[r²SCAN] Ge1 Mo1 Ti1 in Pmmn: CIELAB lightness = 78, a* = 0.00, b* value = 0.00, CIELAB chroma = 1
[r²SCAN] CaRh4Ga6 in P-6m2: CIELAB lightness = 81, a* = 1, b* value = 0.00, CIELAB chroma = 1